## a parallel bilayer of InSe sliding from AbbA BccB to AbbA CaaC stacking, at -1% biaxial strain, sites lettered from the bottom, anions in capitals
LDA results
remark: not checked against measurements
cell parameter a (kept at the isolated-layer value, including the applied strain): 3.912 Å
Δ(V_vac,top − V_vac,bottom): 36.8 mV
switchable 2D polarisation (half the magnitude of the change in vertical dipole per unit area): 0.163 pC/m
energy barrier to lateral sliding of the layers: 19.50 meV per unit cell
lateral sliding barrier divided by the in-plane cell area: 1.472 meV/Å²
maximum interlayer shear stress: 335 MPa

## hydroxylated (0001) surface of α-quartz SiO2 with 9.7 geminal silanol groups nm⁻², etch step (*O)2SiF2 + HF(g) → (*O)SiF3 + *OH (HF breaking the Si-O back bond, with a neighbouring group of the surface as the proton's relay), lateral cell area of 1.44 nm²
ωB97M-V//r2SCAN+rVV10 results
remark: r2SCAN+rVV10 missed its lab check on barriers; a higher saddle may lie on the way; the saddle covers only a later part of the step; the saddle covers only part of the step
reverse reaction barrier: 0.59 eV

## isolated neutral Mn–Rb atom pair, spin treatment: unrestricted, state: lowest found
scalar-relativistic PBE0 results
remark: unlike r2SCAN's
difference between the numbers of majority- and minority-spin electrons at 0.35 Å: 2
difference between the numbers of majority- and minority-spin electrons at 1.4 Å: 2
difference between the numbers of majority- and minority-spin electrons at 3 Å: 6

## the gas-phase dissociative ionization e⁻ + Si(CF3)Cl2 → Si(CF3)Cl + Cl⁺ + 2 e⁻
PBE0-D3(BJ)//ωB97X-D3(BJ) results
remark: not checked against measurements
thermochemical threshold at 0 K: 16.38 eV